DFT results

| compound | symmetry | functional | remark | formation enthalpy [eV per atom] |
|---|---|---|---|---|
| LuTl3 | Pm-3m | r²SCAN | doubtful: it includes the strain energy of another functional's geometry | -0.18 |